compound, symmetry, case, method, mean density of states in a window of roughly ±0.2 eV centred on E_F [states/eV per atom]
Ta5Pt, Cmmm, "(010) facet, thickness t = 6.7 Å", HSE, 0.976